Computed values

| crystal | space group | theory | formation energy [eV per atom] | experiment |
|---|---|---|---|---|
| Sc<sub>2</sub>TiRh<sub>5</sub>Al<sub>2</sub> | No. 166 | r2SCAN meta-GGA | -1.09 | - |
| PbFCl-type CaHBr | - | r²SCAN+rVV10 | -1.55 | - |
| CsCuBr2 | Cmcm | r2SCAN meta-GGA | -1.18 | - |
| Y<sub>2</sub>O<sub>2</sub>S | No. 62 | r2SCAN meta-GGA | -3.42 | - |
| TaAuAl | No. 91 | r2SCAN meta-GGA | -0.29 | - |
| Lu2TaN3I2 | R3m | r²SCAN+rVV10 | -1.61 | - |
| Li2Yb3ZnSn3 | P-6m2 | r2SCAN meta-GGA | -0.61 | - |
| KBiO<sub>2</sub> | No. 15 | DFT (PBE) | -1.37 | - |
| CrMoO<sub>4</sub> | No. 30 | r2SCAN meta-GGA | -2.19 | - |
| NiCrVO<sub>7</sub> | No. 1 | r²SCAN+U | -1.62 | - |
| Lu3Co8Zn | R-3m | r2SCAN meta-GGA | -0.16 | - |
| orthorhombic CaMoO<sub>3</sub> | - | r2SCAN meta-GGA | -2.61 | formation enthalpy = -299.4 kcal/mol (298 K) |
| wilkmanite (Ni3Se4) | C2/m | r²SCAN+rVV10 | -0.34 | - |
| Mg<sub>2</sub>Ir<sub>6</sub>B | No. 225 | DFT (PBE) | -0.27 | - |
| Hf2TiIr5B2 | P4/mbm | DFT (PBE) | -0.82 | - |
| RbLaTi<sub>2</sub>O<sub>6</sub> | No. 38 | DFT (PBEsol) | -3.11 | - |
| Li3Ti3Cl14 | P1 | r²SCAN+rVV10 | -1.95 | - |
| ZnS<sub>2</sub>O<sub>7</sub> | No. 1 | HSE06 hybrid DFT | -1.35 | - |
| CrMoI<sub>2</sub>Cl<sub>4</sub> | No. 43 | r²SCAN+U+rVV10 | -1.06 | - |
| Rb2AgSbI6 | P-3 | r²SCAN+rVV10 | -0.88 | - |
| TlCdBr3 | Pnma | r²SCAN+rVV10 | -1.03 | - |
| Si<sub>5</sub>As<sub>3</sub>H | No. 164 | r²SCAN+rVV10 | -0.04 | - |
| Co<sub>3</sub>Sb<sub>2</sub>O<sub>6</sub> | No. 217 | r²SCAN+U | -1.26 | - |
| Li2MgSiSe4 | P-42c | r²SCAN+rVV10 | -1.12 | - |
| (C<sub>2</sub>H<sub>8</sub>N)<sub>2</sub>(Br<sub>2</sub>)Br<sub>2</sub> | No. 12 | r²SCAN+D4 | -0.30 | - |
| monoclinic NdNbO<sub>4</sub> | - | r2SCAN meta-GGA | -3.40 | - |
| ordered CoSe<sub>0.5</sub>S<sub>1.5</sub> | No. 6 | r2SCAN meta-GGA | -0.41 | - |
| Bi<sub>2</sub>TaO<sub>5</sub>Br | No. 12 | r²SCANh | -1.83 | - |
| HgAu<sub>2</sub>S<sub>2</sub> | No. 4 | r²SCAN+rVV10 | -0.12 | - |
| TiCo<sub>2</sub>Sn<sub>2</sub> | No. 164 | r2SCAN meta-GGA | -0.14 | - |
| MoSb2O6 | Fmm2 | r²SCAN+D4 | -1.75 | - |
| Sc3Ti2Ga3 | P63/mcm | DFT (PBE) | -0.48 | - |